DFT results

With DFT (PBE), we obtain for HgZn3S4 [No. 156] (biaxially strained by +0.75% in the (0001) plane) (remark: doubtful) a ⟨ε_∞⟩ of 6.873 and a zero-frequency electronic refractive index (directional average) of 2.622.
Calculations on La2FeAlO6 [No. 148] (biaxially strained by -1.5% in the (0001) plane) with DFT (PBE) (remark: not the ground state) yield an ε_zz (z normal to the (0001) plane) of 0.991 %.